Within WC, NbTaSc₂O₈ in Immm (remark: doubtful: it includes the strain energy of another functional's geometry) is found to have an energy of mixing from ScTaO4 and ScNbO4 in the Cmmm structure of 0.071 meV/atom.